First-principles data

rVV10 gives W3VS4Te4 (P3m1, #156) a density of states within about 0.4 eV of the Fermi level of 0.498 states/eV per atom and a spin polarisation near the Fermi level of -0.50 %.
LAK predicts that V7NbB8 (C2, #5) (+3% biaxial strain in the (001) plane) has a density of states within about 0.4 eV of the Fermi level of 0.362 states/eV per atom.
rMS-RPBEl predicts that MnSc3Mg2S8 (R-3m, #166) (at 2 GPa) has a density of states within about 0.4 eV of the Fermi level of 0.140 states/eV per atom, a spin polarisation near the Fermi level of 99.68 % and a largest spin moment on one atom of 3.753 μB.
LDA gives Mg2Ge (Pnma) (-1.6% biaxial strain in the (001) plane) a density of states within about 0.4 eV of the Fermi level of 0.213 states/eV per atom, an energy relative to the unstrained cell of 3.997 meV/atom and a mean in-plane stress, positive in tension of -2.007 GPa.
PBEsol predicts that Hf4Mn2Fe3Co3 (R-3m) has a density of states within about 0.4 eV of the Fermi level of 1.082 states/eV per atom, a spin polarisation near the Fermi level of 4.22 %, a shear modulus (Hill average) of 89.92 GPa, a Young's modulus (Hill average) of 232.7 GPa, a largest spin moment on one atom of 1.720 μB and an energy relative to the P-1 order of -15.21 meV/atom.
PBEsol gives NbV3Rh12 (Im-3m) (on the lattice of V3SbRh12) a density of states within about 0.4 eV of the Fermi level of 0.736 states/eV per atom.
r²SCAN gives U4B3C5 (Pmm2, #25) a density of states within about 0.4 eV of the Fermi level of 1.115 states/eV per atom.
PBEsol gives Ni4WHf2Ge4 (Immm, #71) a density of states within about 0.4 eV of the Fermi level of 0.597 states/eV per atom.
MS-PBEl predicts that Mo3VS8 (Pmm2) has a density of states within about 0.4 eV of the Fermi level of 0.277 states/eV per atom.
HSE06 gives PtIrFe6Ti8 (I4/mmm, #139) (-2% biaxial strain in the (110) plane) a density of states within about 0.4 eV of the Fermi level of 0.396 states/eV per atom, an energy relative to the unstrained cell of 13.74 meV/atom and a mean in-plane stress, positive in tension of -7.562 GPa.
r²SCAN gives Sr2LaFe3O9 (P-3m1) (-0.5% biaxial strain in the (0001) plane) a density of states within about 0.4 eV of the Fermi level of 0.225 states/eV per atom, a spin polarisation near the Fermi level of -12.37 %, a largest spin moment on one atom of 3.472 μB, an energy relative to the unstrained cell of 0.681 meV/atom and a mean in-plane stress, positive in tension of -1.717 GPa. In experiments on unstrained Sr2LaFe3O9 (phase not stated), the ordered moment is 2.8 μB (for Fe, Fe5+ site, charge-ordered state, approximate, neutron diffraction).
HSE12 predicts that HgSn2Pb3Te6 (C2/m, #12) has a density of states within about 0.4 eV of the Fermi level of 0.133 states/eV per atom.
r²SCAN gives MgYPd (Pnma) a density of states within about 0.4 eV of the Fermi level of 0.583 states/eV per atom and an energy relative to the P-62m structure of 1.28 meV/atom.
r²SCAN gives BaLaP2O8 (P-3m1) (on the lattice of BaScP2O8) a density of states within about 0.4 eV of the Fermi level of 0.708 states/eV per atom.
LAK predicts that GeSi10C5 (P3m1) has a density of states within about 0.4 eV of the Fermi level of 0.133 states/eV per atom.
WC predicts that Co8W2NbTa (P3m1, #156) (-3% uniaxial strain along [1-100]) has a density of states within about 0.4 eV of the Fermi level of 1.469 states/eV per atom.
PBEsol predicts that Zn9Mn3Y (C2/m, #12) (remark: not the ground state) has a density of states within about 0.4 eV of the Fermi level of 0.691 states/eV per atom, a spin polarisation near the Fermi level of -30.30 % and a largest spin moment on one atom of 2.776 μB.
r²SCAN predicts that WCeO4 (C2/c, #15) has a density of states within about 0.4 eV of the Fermi level of 0.447 states/eV per atom, a spin polarisation near the Fermi level of -19.84 % and a largest spin moment on one atom of 0.768 μB.
MS-PBEl gives TiCrB4 (P6/mmm) a density of states within about 0.4 eV of the Fermi level of 0.407 states/eV per atom.
optPBE-vdW predicts that Ru7PdGe4 (P-3m1, #164) has a density of states within about 0.4 eV of the Fermi level of 0.752 states/eV per atom, a spin polarisation near the Fermi level of -15.08 % and a largest spin moment on one atom of 0.820 μB.
SOGGA predicts that Zr4S2Se5Te (P3m1, #156) (-1.5% biaxial strain in the (0001) plane, other dimensions held) has a density of states within about 0.4 eV of the Fermi level of 0.211 states/eV per atom.
r²SCAN gives Pd9Ni2Se (P4/mmm) a density of states within about 0.4 eV of the Fermi level of 1.170 states/eV per atom, a spin polarisation near the Fermi level of -43.44 % and a largest spin moment on one atom of 0.988 μB.
LDA gives W2TiMoTe8 (P3m1) a density of states within about 0.4 eV of the Fermi level of 0.293 states/eV per atom.
MS1 gives Pt2Ta2HfS10 (C2/m, #12) (at 4.5 GPa) a density of states within about 0.4 eV of the Fermi level of 0.272 states/eV per atom.
r²SCAN+rVV10 predicts that ZrHf4Se8Te2 (P3m1, #156) has a density of states within about 0.4 eV of the Fermi level of 0.158 states/eV per atom.
TASK gives Fe5Si7 (I4mm, #107) a density of states within about 0.4 eV of the Fermi level of 0.527 states/eV per atom, a spin polarisation near the Fermi level of -60.58 % and a largest spin moment on one atom of 1.359 μB.
r²SCAN predicts that W3ReO12 (Cm) has a density of states within about 0.4 eV of the Fermi level of 0.122 states/eV per atom.
TM gives AgNi (Pmma, #51) (spins alternating (100) planes) a density of states within about 0.4 eV of the Fermi level of 1.627 states/eV per atom and a largest spin moment on one atom of 0.000 μB.
HSE06 predicts that Co4AsP3Te4 (Cm) has a density of states within about 0.4 eV of the Fermi level of 0.108 states/eV per atom.
MN12-L predicts that Ni9MoAs2 (P4/mmm, #123) has a density of states within about 0.4 eV of the Fermi level of 0.973 states/eV per atom.
MS1 gives Pb3In2S3Te3 (R3m, #160) a density of states within about 0.4 eV of the Fermi level of 0.259 states/eV per atom.
r²SCAN gives Co6Ir3MoNb2 (Pmmm, #47) (+2.4% biaxial strain in the (001) plane, other dimensions held) a density of states within about 0.4 eV of the Fermi level of 0.700 states/eV per atom, a spin polarisation near the Fermi level of -33.02 % and a largest spin moment on one atom of 1.344 μB.